At the PBEsol level, BaNaSF (P4/nmm, no. 129) shows a lowest Γ-point phonon frequency excluding acoustic modes (imaginary reported as negative) of 70.92 cm-1, an average ε_∞ of 3.815, an isotropically averaged refractive index n(λ → ∞) of 1.953 and a birefringence (n_e − n_o) of -0.079.